fluorinated monoclinic HfO2(-111), with 18.3 F per nm², surface O atom (bonded to 3 Hf; 3.2 Å below the adsorbate-free surface's top heavy atom; one of 3 alike) beside intact adsorbed HfCp(NMe2)3, coverage 0.76 per nm²; HSE06 ΔSCF on r2SCAN+rVV10 geometries (remark: its lab check passed, but had no case like this; the surface is metastable, as it has a lower form; a bond of the surface opens); core-level O 1s binding energy (from the vacuum level of the adsorbate-free surface, calibrated to one measured line) 537.68 eV; core-level O 1s binding-energy shift (relative to the substrate's own line) -0.27 eV
(0001) face of wurtzite-structure ZnO after hydroxylation, carrying 5.6 OH bridges per nm², surface O atom (bonded to H and 2 Zn; donating an H bond to O; 0.2 Å above the adsorbate-free surface's top heavy atom; one of 2 alike) beside intact adsorbed N2H4, areal coverage of 0.92 per square nanometer; PBEsol ΔSCF on r2SCAN+rVV10 geometries (remark: the slab has an unscreened polarization field; the slab's own field lowers the top's lines by roughly 0.2 eV against the substrate's; a bond of the surface opens); core-level O 1s binding energy (from the vacuum level of the adsorbate-free surface, calibrated to one measured line) 534.12 eV; core-level O 1s binding-energy shift (relative to the substrate's own line) 0.59 eV
bare anatase TiO2(101), O atom (in C3H7O; bonded to C, and to Ti of the surface) of the adsorbed product of the step Ti(OiPr)4 → Ti(OiPr)3* + OiPr*, coverage 0.86 per nm²; PBEsol ΔSCF on r2SCAN+rVV10 geometries (remark: its lab check passed, but had no case like this; the product may have lower forms); core-level O 1s binding energy (from the vacuum level of the adsorbate-free surface, calibrated to one measured line) 536.46 eV; core-level O 1s binding-energy shift (relative to the substrate's own line) 0.79 eV
hydroxylated α-Al2O3(0001), with 15.3 bridging OH per nm², O atom (in CH3AlClO3; bonded to O and Al; accepting an H bond from O) of the adsorbed product of the step O-AlMeCl* + O3 → O-AlCl(OOOMe)* (earlier: AlMe2Cl monomer binds at O-H and loses Me as CH4), coverage 0.73 per nm²; HSE06 ΔSCF on r2SCAN+rVV10 geometries (remark: its lab check passed, but had no case like this; the product may have lower forms; less sure, as electrons probably drifted into a level that the hole pulls down); core-level O 1s binding energy (from the vacuum level of the adsorbate-free surface, calibrated to one measured line) 536.16 eV; core-level O 1s binding-energy shift (relative to the substrate's own line) 2.01 eV
pristine Mo(110), O atom (in C14H20HfO; bonded to C and Hf) of reacted Hf(MeCp)2Me(OMe) (rearranged), areal coverage of 0.65 per square nanometer; RPBE ΔSCF on r2SCAN+rVV10 geometries (remark: its lab check passed, but had no case like this; other products may be lower); core-level O 1s binding energy (from the Fermi level, calibrated to one measured line) 531.29 eV
Ta2O5 (amorphous, 4.7 surface OH per nm²), surface O atom (bonded to H and Ta, and to Al of the adsorbate; 0.7 Å below the adsorbate-free surface's top heavy atom; one of 2 alike) beside the adsorbed product of the step O-H* + O-AlMe(OiPr)* → (O)2Al(OiPr)* + CH4 (earlier: AlMe2(OiPr) monomer binds at O-H and loses Me as CH4), areal coverage of 0.79 per square nanometer; HSE06 ΔSCF on r2SCAN+rVV10 geometries (remark: its lab check passed, but had no case like this; one small patch, and a learned potential made the glass; the surface is metastable, as it has a lower form; the product may have lower forms); core-level O 1s binding energy (from the vacuum level of the adsorbate-free surface, calibrated to one measured line) 537.78 eV; core-level O 1s binding-energy shift (relative to the substrate's own line) 2.47 eV
hydroxylated monoclinic ZrO2(001) surface (7.5 bridging OH/nm²), surface O atom (bonded to 2 Zr, and to Al of the adsorbate; 0.2 Å below the adsorbate-free surface's top heavy atom) beside the adsorbed product of the step O-H* + AlMe2(OiPr) → O-AlMe(OiPr)* + CH4, areal coverage of 0.93 per square nanometer; HSE06 ΔSCF on r2SCAN+rVV10 geometries (remark: its lab check passed, but had no case like this; the product may have lower forms); core-level O 1s binding energy (from the vacuum level of the adsorbate-free surface, calibrated to one measured line) 535.47 eV; core-level O 1s binding-energy shift (relative to the substrate's own line) 0.42 eV
SiO2 (amorphous, 4.1 surface OH per nm²), surface O atom (bonded to Si, and to Mo of the adsorbate; accepting an H bond from O; 1.0 Å below the adsorbate-free surface's top heavy atom) beside the adsorbed product of the step O-H* + (O)2MoCl3* → (O)3MoCl2* + HCl (earlier: MoCl5 binds at O-H and loses Cl as HCl, then the grafted group loses Cl as HCl to another O-H), areal coverage of 0.69 per square nanometer; r2SCAN ΔSCF on r2SCAN+rVV10 geometries (remark: its lab check passed, but had no case like this; one small patch, and a learned potential made the glass; the surface is metastable, as it has a lower form; the product may have lower forms); core-level O 1s binding energy (from the vacuum level of the adsorbate-free surface, calibrated to one measured line) 536.75 eV; core-level O 1s binding-energy shift (relative to the substrate's own line) -1.46 eV; initial-state part of the O 1s shift (relative to the substrate's own line) -0.54 eV; final-state (screening) part of the O 1s shift (relative to the substrate's own line) -0.92 eV
Ge(100)-(2×1), with one OH and one H on each dimer, and every OH on the same side of the row, surface O atom (bonded to Ge, and to Zr of the adsorbate; level with the adsorbate-free surface's top heavy atom) beside the adsorbed product of the step O-H* + ZrCp(NMe2)3 → O-Zr(C5H5)(NMe2)2* + HNMe2, coverage 0.78 per nm²; r2SCAN ΔSCF on r2SCAN+rVV10 geometries (remark: its lab check passed, but had no case like this; the product may have lower forms); core-level O 1s binding energy (from the vacuum level of the adsorbate-free surface, calibrated to one measured line) 534.65 eV
hydroxylated hexagonal La2O3(0001), with 10.0 OH per nm², O atom (bonded to C, and to La of the surface; accepting an H bond from O) of intact adsorbed HCOOH, coverage 0.83 per nm²; HSE06 ΔSCF on r2SCAN+rVV10 geometries (remark: its lab check passed, but had no case like this; one of several forms of this termination; the surface is metastable, as it has a lower form; at best metastable, as a reacted form is lower; a bond of the surface opens; a little less sure, as it converged slowly); core-level O 1s binding energy (from the vacuum level of the adsorbate-free surface, calibrated to one measured line) 534.38 eV
bare Co(0001), O atom (in C11H10Co2O5; bonded to C; O-C 1.14 Å) of the adsorbed product of the step CCTBA → CO* + C11H10Co2O5* (CCTBA dissociates at its Co-C bond), coverage 1.19 per nm²; r2SCAN ΔSCF on r2SCAN+rVV10 geometries (remark: its lab check passed, but had no case like this; the product may have lower forms; a charge-transfer final state, so the main line may lie higher); core-level O 1s binding energy (from the Fermi level, calibrated to one measured line) 532.66 eV
amorphous Si3N4 with areal densities of 4.3 × 10¹⁴ NH2/cm² and 4.3 × 10¹⁴ NH/cm², O atom (in a molecule with no bond to the surface; bonded to H and C; accepting an H bond from N, donating an H bond to N) of intact adsorbed MeOH, areal coverage of 0.86 per square nanometer; PBEsol ΔSCF on r2SCAN+rVV10 geometries (remark: its lab check passed, but had no case like this; one small patch, and a learned potential made the glass; the surface is metastable, as it has a lower form); core-level O 1s binding energy (from the vacuum level of the adsorbate-free surface, calibrated to one measured line) 536.49 eV